First-principles data

NaSn2 in Fmmm, orthorhombic | DFT-PBE | enthalpy of formation -0.10 eV/atom; vs expt.: NaSn2 (phase not stated): formation enthalpy -20 kcal/mol (298 K)
PtNi3Si4 in Pm | RPBE (remark: doubtful: it includes the strain energy of another functional's geometry) | enthalpy of formation -0.51 eV/atom
boron antimonide, isolated sheet | PBE+D3(BJ) | enthalpy of formation 1.02 eV/atom
HfNbO4 in P21/c | DFT-r2SCAN (remark: doubtful: it includes the strain energy of another functional's geometry) | enthalpy of formation -3.27 eV/atom
Bi2Te2S in R3m, rhombohedral | MACE-MPA-0+D3(BJ) (machine-learned potential) | enthalpy of formation -0.30 eV/atom
Pb4Bi2O9 in P-3m1 | MACE-MPA-0 (machine-learned potential) | enthalpy of formation -1.06 eV/atom
CrZrCN in Cm, monoclinic | DFT-PBE (remark: doubtful: it includes the strain energy of another functional's geometry) | enthalpy of formation -0.84 eV/atom
TiMnRh6 in P63/mmc | DFT-PBE | enthalpy of formation -0.37 eV/atom
Ga3Al2PAs4 in R3m, rhombohedral | MACE-MPA-0+D3(BJ) (machine-learned potential) | enthalpy of formation -0.38 eV/atom
Y3Sc2InN6 in P3m1 | DFT-PBE (remark: doubtful: it includes the strain energy of another functional's geometry) | enthalpy of formation -1.46 eV/atom
Mg4Se3Te in P3m1 | DFT-PBE | enthalpy of formation -1.15 eV/atom
Ta3Te4 in P63/m | DFT-PBE | enthalpy of formation -0.29 eV/atom